Computed values

PBEsol gives the band of the umbrella of CH3 bonded to O (3 modes per cell) at the reacting site before the step O-Hf(OMe)3* + H2O → O-Hf(OH)(OMe)2* + MeOH (earlier: Hf(OMe)4 monomer binds at O-H and loses OMe as MeOH) on SiO2(101) (α-cristobalite, 4.9 single silanols/nm²) (cell area 1.6 nm²) (remark: not checked against measurements) an infrared intensity (per cell, field normal to the surface) of 0.4 km/mol.